Computed values

amorphous mixed oxide of indium, gallium and zinc in the atomic proportions 3:2:1, O atom (bonded to 2 Ga and 1 Zn at 1.83 to 2.06 Å), undefected host, quenched structure no. 7; r²SCAN with semicore states (remark: such values missed their lab check; a learned potential made the glass; the sign means little, as η is near 1); ¹⁷O QCC (C_Q): 3.38 MHz
Aurivillius-phase SrBi2Ta2O9 in Cmc21, La on Bi's site, with the pure elements as reservoirs; r²SCAN with HSE06 band edges (remark: not checked against measurements); formation energy with the Fermi level at midgap: -6.15 eV; most stable charge state with the Fermi level at midgap: 0.00 e